Computed values

Formula & Case & Method & min. d(Bi–Cu), adsorbate Bi to surface Cu [Å] \\
\hline
BiMe3 adsorbed on bare Cu(111) & coverage 1.14 per nm², intact & vdW-DF2 & 2.85 \\